Simulation summary

* RhIrGe2 (space group Pmn21, No. 31): r2SCAN mean Bader atomic volume of rhodium 16.3 Å³, mean Bader atomic volume of iridium 18.8 Å³, mean Bader atomic volume of germanium 13.2 Å³
* Tl3CaCd2F9 (space group P-3m1): r2SCAN electron effective mass in the ab plane 0.57 m_0, conduction-band effective mass along c 0.53 m_0
* C2H7O8P2Yb (space group P-1): r2SCAN+rVV10 elastic tensor component C45 -5.4 GPa, elastic tensor component C46 0.3 GPa, elastic tensor component C56 5.7 GPa
* YZr3Al8 (space group R3m): r2SCAN (remark: metallic, and in good metals electrons carry most of the heat) bulk/shear modulus ratio 1.18, compressional wave velocity 7.31 km/s, speed of sound (transverse waves) 4.61 km/s, Debye velocity 5.07 km/s, ΘD 574 K, minimum lattice contribution to the thermal conductivity 1.3 W/(m·K)